A surface Hf atom (bonded to 6 O, and to C of the adsorbate; 1.9 Å below the adsorbate-free surface's top heavy atom) beside intact adsorbed GaEt3 on hydroxylated monoclinic HfO2(-111) surface (2.3 terminal OH/nm², 2.3 bridging OH/nm²) (adsorbate coverage of 0.76 per nm²) was studied in PBEsol ΔSCF on r2SCAN+rVV10 geometries (remark: its lab check passed, but had no case like this; its calibration, in a metal, may not carry over; less sure for a transition metal in a compound), where its Hf 4f7/2 BE (vs. E_vac of the adsorbate-free surface, one-point calibration to experiment) equals 21.10 eV.